[HSE06] HfTi2Pt4P4 [I-42m]: theoretical minimum direct band gap = 1.693 eV
[evGW0@r2SCAN] ScGe2NbO6 [#38]: theoretical minimum direct band gap = 5.058 eV
[LDA] B3N2P [I-4m2], at 9 GPa: theoretical minimum direct band gap = 1.579 eV
[GLLB-SC] wurtsalt ZnZrN2 [P3m1]: theoretical minimum direct band gap = 4.003 eV